Crystal & Space group & System & Method & Remark & Result \\
\hline
Ge2CdO2I2 & C2/m & - & DFT-HSE06 & - & computed E$_g$ (direct) 2.900 eV \\
tetragonal TaCoAl$_5$ intermetallic & P4/mmm, tetragonal & - & DFT-PBEsol & - & DOS near E$_F$ (about ±0.2 eV) 0.488 states/eV per atom \\
trigonal Al$_2$MoO$_6$ (aluminum molybdenum oxide) & P$\bar{3}$1m, trigonal & - & DFT-r2SCAN & - & electron effective mass m* 1.95 mₑ \\
rhombohedral Mn$_2$V$_3$GaS$_8$ (manganese vanadium gallium sulfide) & R$\bar{3}$m, rhombohedral & - & MACE-MPA-0 (machine-learned potential) & not the ground state; without LO-TO splitting & highest optical phonon frequency at Γ 330 1/cm \\
tetragonal Al$_3$As$_5$B$_2$ & I$\bar{4}$m2, tetragonal & - & DFT-HSE06 & - & computed E$_g$ (direct) 1.273 eV; harmonic average of the effective mass of holes over crystal directions 0.284 mₑ \\
tetragonal YHfZr$_6$Cu$_4$ intermetallic & I4mm, tetragonal & - & MACE-MPA-0 (machine-learned potential) & - & formation enthalpy -0.11 eV/atom \\
K2CdSiS4 & I-42m & - & DFT-PBEsol & - & formation enthalpy -0.87 eV/atom \\
hexagonal V$_2$In$_2$C (vanadium indium carbide) & P6$_3$/mmc, hexagonal & - & PET-OMat-S (machine-learned potential) & - & compression modulus 109 GPa \\
hexagonal Zr$_2$MoC$_2$ (zirconium molybdenum carbide) & P$\bar{6}$m2, hexagonal & - & DFT-HSE06 & doubtful: it includes the strain energy of another functional's geometry & formation enthalpy -0.55 eV/atom \\
cubic As$_4$C$_2$Ge & Pn$\bar{3}$m, cubic & - & LAK & - & DOS near E$_F$ (about ±0.4 eV) 0.829 states/eV per atom \\
tetragonal HfNbZn$_6$ intermetallic & P4/mmm, tetragonal & - & DFT (LDA) & - & DOS near E$_F$ (about ±0.2 eV) 0.503 states/eV per atom \\
tetragonal FeAu$_8$ intermetallic & I4/mmm, tetragonal & - & DFT-PBEsol & - & DOS near E$_F$ (about ±0.2 eV) 0.701 states/eV per atom; spin polarisation of the electronic states near the Fermi level -61.15 %; largest local spin magnetic moment μ$_{spin}$ 3.080 Bohr magnetons \\
Na4ZnAs2 & R-3m & - & DFT-r2SCAN & - & V/N 26.6 Å3/atom \\
monoclinic Ca$_6$LiN$_3$Na$_2$Te$_3$ & C2/m, monoclinic & - & PET-OMat-S (machine-learned potential) & - & compression modulus 50 GPa \\
orthorhombic Al$_2$MoO$_8$Sb & Cmmm, orthorhombic & - & DFT-r2SCAN & not the ground state & V/N 10.1 Å3/atom \\
Ti3Pd2PtIn3 & P-62m & - & DFT-HSE06 & - & computed band gap E$_g$ 0.00 eV \\
rhombohedral In$_3$AlP$_4$ (indium aluminum phosphide) & R$\bar{3}$m, rhombohedral & - & DFT-r2SCAN & - & a 3.808 Å; c 37.39 Å; calculated density 5.256 g/cm^3; average nearest-neighbor distance ⟨d$_{NN}$⟩ 2.668 Å; shortest P–neighbor distance in the first coordination shell 2.572 Å; longest P–neighbour distance in the first coordination sphere 2.764 Å \\
Mg2GeO4 & Imma & - & MACE-MPA-0 (machine-learned potential) & - & formation enthalpy -2.48 eV/atom \\
monoclinic Al$_3$N$_4$Sb & Cm, monoclinic & - & DFT-PBEsol & - & electron effective mass m* 0.56 mₑ \\
monoclinic Hg$_4$PbS$_3$Se$_2$ & C2/m, monoclinic & - & N12 & doubtful: it includes the strain energy of another functional's geometry & formation enthalpy -0.04 eV/atom \\
tetragonal ScPt$_5$As (scandium platinum arsenide) & P4/mmm, tetragonal & - & rMS-RPBEl & - & DOS near E$_F$ (about ±0.2 eV) 0.230 states/eV per atom \\
monoclinic As$_2$CeK$_3$S$_8$ & P2$_1$/c, monoclinic & with the lattice vectors of K$_3$CeP$_2$S$_8$ & DFT-PBEsol & - & average nearest-neighbor distance ⟨d$_{NN}$⟩ 2.437 Å; mean distance between the arsenic site and the 4 closest atoms 2.183 Å \\
rhombohedral Y$_6$WO$_{12}$ (yttrium tungsten oxide) & R$\bar{3}$, rhombohedral & at 4 GPa & DFT-HSE06 & - & computed E$_g$ (direct) 4.522 eV; median of the optical transition energies 10.45 eV \\
SrGeF & R-3m & - & HSEsol & - & computed band gap E$_g$ 1.20 eV \\